Calculations on Nb substituting for V in VRh3 (Pm-3m) (1 in 8) with HSE06 yield a D(E) averaged from about 0.4 eV below to about 0.4 eV above EF of 0.423 states/eV per atom. Calculations on Bi substituting for Te (4-fold site) in Ca2NiTe4O10Cl2 (P-1) (1 in 8) with TM yield a net spin magnetic moment per cell of 3 Bohr magnetons and a highest spin moment of any atom of 1.573 Bohr magnetons. With PBEsol, we obtain for RhRb3Cl2F4 (C2/m) a formation energy per atom of -2.06 eV per atom. With HSE06, we obtain for a (11-20)-oriented film of InAgTi (roughly 9 Å in thickness, outermost Ag sites occupied by Hg) a D(E) averaged from about 0.2 eV below to about 0.2 eV above EF of 0.657 states/eV per atom.